## monoclinic barium tungsten nitride BaWN<sub>3</sub> (C2/m, no. 12)
DD-r2SCANH with spin-orbit coupling results
difference between the lowest direct and fundamental band gaps (E<sub>dir</sub> − E<sub>g</sub>) in DD-r2SCANH: 0.05 eV

## hexagonal magnesium titanium oxide Mg<sub>2</sub>Ti<sub>3</sub>O<sub>8</sub> (P6<sub>3</sub>mc, no. 186)
DD-r2SCANH results
difference between the lowest direct and fundamental band gaps (E<sub>dir</sub> − E<sub>g</sub>) in DD-r2SCANH: 0.12 eV

## rhombohedral cesium silver selenide Cs<sub>3</sub>AgSe<sub>2</sub> (R-3c, no. 167)
DD-r2SCANH with spin-orbit coupling results
difference between the lowest direct and fundamental band gaps (E<sub>dir</sub> − E<sub>g</sub>) in DD-r2SCANH: 0.00 eV

## rhombohedral calcium hafnium oxide Ca<sub>2</sub>Hf<sub>7</sub>O<sub>16</sub> (R-3, no. 148)
DD-r2SCANH with spin-orbit coupling results
difference between the lowest direct and fundamental band gaps (E<sub>dir</sub> − E<sub>g</sub>) in DD-r2SCANH: 0.03 eV

## geikielite (MgTiO3) (R-3)
DD-r2SCANH results
difference between the lowest direct and fundamental band gaps (E<sub>dir</sub> − E<sub>g</sub>) in DD-r2SCANH: 0.02 eV

## CuGa3P2Se2 (Fmm2)
DD-r2SCANH with spin-orbit coupling results
difference between the lowest direct and fundamental band gaps (E<sub>dir</sub> − E<sub>g</sub>) in DD-r2SCANH: 0.35 eV

## monoclinic Ag<sub>2</sub>MgSiS<sub>4</sub> (Pc, no. 7)
DD-r2SCANH with spin-orbit coupling results
difference between the lowest direct and fundamental band gaps (E<sub>dir</sub> − E<sub>g</sub>) in DD-r2SCANH: 0.12 eV

## dolomite (CaMg(CO<sub>3</sub>)<sub>2</sub>)
DD-r2SCANH results
difference between the lowest direct and fundamental band gaps (E<sub>dir</sub> − E<sub>g</sub>) in DD-r2SCANH: 0.51 eV

## monoclinic tantalum niobium vanadium oxide Ta<sub>3</sub>NbV<sub>4</sub>O<sub>20</sub> (Pm, no. 6)
DD-r2SCANH with spin-orbit coupling results
difference between the lowest direct and fundamental band gaps (E<sub>dir</sub> − E<sub>g</sub>) in DD-r2SCANH: 0.03 eV

## β-Ga<sub>2</sub>Se<sub>3</sub>
DD-r2SCANH with spin-orbit coupling results
difference between the lowest direct and fundamental band gaps (E<sub>dir</sub> − E<sub>g</sub>) in DD-r2SCANH: 0.00 eV

## tetragonal copper indium tin selenide CuInSnSe<sub>4</sub> (I-4, no. 82)
DD-r2SCANH with spin-orbit coupling results
difference between the lowest direct and fundamental band gaps (E<sub>dir</sub> − E<sub>g</sub>) in DD-r2SCANH: 0.00 eV

## monoclinic aluminum telluride Al<sub>2</sub>Te<sub>3</sub> (Cc, no. 9)
DD-r2SCANH with spin-orbit coupling results
difference between the lowest direct and fundamental band gaps (E<sub>dir</sub> − E<sub>g</sub>) in DD-r2SCANH: 0.20 eV

## Rb2NdAs5O15 (Cc)
DD-r2SCANH results
remark: 4f levels left out
difference between the lowest direct and fundamental band gaps (E<sub>dir</sub> − E<sub>g</sub>) in DD-r2SCANH: 0.07 eV

## K2PdO2 (Immm)
DD-r2SCANH with spin-orbit coupling results
difference between the lowest direct and fundamental band gaps (E<sub>dir</sub> − E<sub>g</sub>) in DD-r2SCANH: 0.20 eV

## rhombohedral strontium gallium oxide Sr<sub>3</sub>Ga<sub>2</sub>O<sub>6</sub> (R-3, no. 148)
DD-r2SCANH with spin-orbit coupling results
difference between the lowest direct and fundamental band gaps (E<sub>dir</sub> − E<sub>g</sub>) in DD-r2SCANH: 0.00 eV

## zinc-blende ZnSe (F-43m)
DD-r2SCANH with spin-orbit coupling results
difference between the lowest direct and fundamental band gaps (E<sub>dir</sub> − E<sub>g</sub>) in DD-r2SCANH: 0.00 eV

## scheelite-type YVO<sub>4</sub>
DD-r2SCANH with spin-orbit coupling results
difference between the lowest direct and fundamental band gaps (E<sub>dir</sub> − E<sub>g</sub>) in DD-r2SCANH: 0.00 eV

## monoclinic potassium scandium selenide KSc<sub>5</sub>Se<sub>8</sub> (C2/m, no. 12)
DD-r2SCANH with spin-orbit coupling results
difference between the lowest direct and fundamental band gaps (E<sub>dir</sub> − E<sub>g</sub>) in DD-r2SCANH: 0.18 eV

## cubic calcium cadmium selenide CaCd<sub>3</sub>Se<sub>4</sub> (P-43m, no. 215)
DD-r2SCANH with spin-orbit coupling results
difference between the lowest direct and fundamental band gaps (E<sub>dir</sub> − E<sub>g</sub>) in DD-r2SCANH: 0.00 eV

## monoclinic rubidium niobium chloride RbNbCl<sub>6</sub> (C2/c, no. 15)
DD-r2SCANH with spin-orbit coupling results
difference between the lowest direct and fundamental band gaps (E<sub>dir</sub> − E<sub>g</sub>) in DD-r2SCANH: 0.04 eV

## rhombohedral gallium aluminum antimonide GaAlSb<sub>2</sub> (R3m, no. 160)
DD-r2SCANH with spin-orbit coupling results
difference between the lowest direct and fundamental band gaps (E<sub>dir</sub> − E<sub>g</sub>) in DD-r2SCANH: 0.00 eV

## CdGaAsS (R3m)
DD-r2SCANH with spin-orbit coupling results
difference between the lowest direct and fundamental band gaps (E<sub>dir</sub> − E<sub>g</sub>) in DD-r2SCANH: 0.00 eV

## dimorphite (As<sub>4</sub>S<sub>3</sub>)
DD-r2SCANH with spin-orbit coupling results
difference between the lowest direct and fundamental band gaps (E<sub>dir</sub> − E<sub>g</sub>) in DD-r2SCANH: 0.07 eV

## LiSr2ReO6 (I4/m)
DD-r2SCANH with spin-orbit coupling results
difference between the lowest direct and fundamental band gaps (E<sub>dir</sub> − E<sub>g</sub>) in DD-r2SCANH: 0.02 eV

## CaFe2O4-type SrY<sub>2</sub>O<sub>4</sub>
DD-r2SCANH with spin-orbit coupling results
difference between the lowest direct and fundamental band gaps (E<sub>dir</sub> − E<sub>g</sub>) in DD-r2SCANH: 0.00 eV

## γ-MgH2 (Pbcn)
DD-r2SCANH results
difference between the lowest direct and fundamental band gaps (E<sub>dir</sub> − E<sub>g</sub>) in DD-r2SCANH: 0.12 eV

## pyrite-type CdS2 (Pa-3)
DD-r2SCANH with spin-orbit coupling results
difference between the lowest direct and fundamental band gaps (E<sub>dir</sub> − E<sub>g</sub>) in DD-r2SCANH: 0.30 eV

## wurtzite-derived Zn<sub>3</sub>MoN<sub>4</sub>
DD-r2SCANH with spin-orbit coupling results
difference between the lowest direct and fundamental band gaps (E<sub>dir</sub> − E<sub>g</sub>) in DD-r2SCANH: 0.27 eV

## monoclinic calcium palladium oxide Ca<sub>2</sub>Pd<sub>3</sub>O<sub>8</sub> (C2/m, no. 12)
DD-r2SCANH with spin-orbit coupling results
difference between the lowest direct and fundamental band gaps (E<sub>dir</sub> − E<sub>g</sub>) in DD-r2SCANH: 0.13 eV

## Nb2O5 (C2)
DD-r2SCANH with spin-orbit coupling results
difference between the lowest direct and fundamental band gaps (E<sub>dir</sub> − E<sub>g</sub>) in DD-r2SCANH: 0.61 eV

## rhombohedral In<sub>2</sub>O<sub>3</sub>
DD-r2SCANH with spin-orbit coupling results
difference between the lowest direct and fundamental band gaps (E<sub>dir</sub> − E<sub>g</sub>) in DD-r2SCANH: 0.00 eV

## hexagonal indium sulfide InS (P6<sub>3</sub>/mmc, no. 194)
DD-r2SCANH with spin-orbit coupling results
difference between the lowest direct and fundamental band gaps (E<sub>dir</sub> − E<sub>g</sub>) in DD-r2SCANH: 0.00 eV